Computed values

formula, symmetry, case, functional, result
ZnSb2, Pna21, "temperature: 600, bands: hse06, carriers: electrons, doping: 19", r²SCAN's bands fitted to HSE06's (with spin-orbit coupling), "HSE06 band gap of the underlying bands, including spin–orbit coupling 1.15 eV"
MgCd3, Pm-3m, -, r2SCAN meta-GGA, magnetic moment per atom 0.00 μB per atom